C12H14N4O6Zn (P-1), at 1 GPa | rVV10 | theoretical band gap 2.35 eV